Simulation summary

1. monoclinic NbTaTi2C4 (#10): PET-OMat-S (machine-learned potential) Voigt–Reuss–Hill shear modulus 177.1 GPa, VRH-averaged elastic modulus E 436.0 GPa, isotropic Poisson ratio (VRH) 0.231, polycrystalline longitudinal elastic wave velocity vl 7.936 km/s, polycrystalline transverse sound velocity 4.692 km/s, θD^el 700.6 K
2. chalcopyrite copper gallium ditelluride (#122): DFT-PBEsol Voigt–Reuss–Hill shear modulus 26.59 GPa, VRH-averaged elastic modulus E 68.88 GPa, c11 79.34 GPa, c12 45.03 GPa, c13 44.57 GPa, c33 78.40 GPa [expt.: Young's modulus 60.4 GPa (chalcopyrite, ultrasound)]
3. monoclinic HgZn2Se2Te (#8): PET-MAD-S 1.6 (machine-learned potential) Voigt–Reuss–Hill shear modulus 21.36 GPa, VRH-averaged elastic modulus E 56.09 GPa, isotropic Poisson ratio (VRH) 0.313, polycrystalline longitudinal elastic wave velocity vl 3.500 km/s, polycrystalline transverse sound velocity 1.828 km/s, θD^el 203.7 K
4. cubic V2W (#227): SevenNet-l3i5 (machine-learned potential) Voigt–Reuss–Hill shear modulus 27.85 GPa, VRH-averaged elastic modulus E 80.11 GPa, c11 275.5 GPa, c12 185.2 GPa, c44 19.94 GPa, isotropic Poisson ratio (VRH) 0.438
5. cubic BeLi2Si (#216): PET-OMAD-S (machine-learned potential) Voigt–Reuss–Hill shear modulus 51.87 GPa, VRH-averaged elastic modulus E 122.8 GPa, c11 115.7 GPa, c12 39.12 GPa, c44 63.59 GPa, isotropic Poisson ratio (VRH) 0.183
6. monoclinic ordered ZrSi1.75Ge0.25 (#8): PET-MAD-S 1.6 (machine-learned potential) Voigt–Reuss–Hill shear modulus 88.30 GPa, VRH-averaged elastic modulus E 210.5 GPa, frequency of the highest optical mode at Γ in the computed cell 422.8 cm-1, E_mix (ref. ZrSi2 and ZrGe2, both Cmcm) 10.75 meV/atom, isotropic Poisson ratio (VRH) 0.192, polycrystalline longitudinal elastic wave velocity vl 6.691 km/s
7. cubic SrGeBr6 (#225): PET-MAD-S 1.6 (machine-learned potential) Voigt–Reuss–Hill shear modulus 6.04 GPa, VRH-averaged elastic modulus E 16.54 GPa, c11 52.46 GPa, c12 5.47 GPa, c44 1.21 GPa, isotropic Poisson ratio (VRH) 0.370
8. cubic SnNi2Ta (#225): PET-OMat-S (machine-learned potential) Voigt–Reuss–Hill shear modulus 37.66 GPa, VRH-averaged elastic modulus E 105.4 GPa, c11 192.6 GPa, c12 166.8 GPa, c44 74.34 GPa, isotropic Poisson ratio (VRH) 0.400